Computed values

HfPtPd2Te8 (P3m1, #156), neutral Te self-interstitial (Te_i), 36-atom cell
functional: r²SCAN
maximum displacement of a host atom from its unrelaxed position: 0.872 Å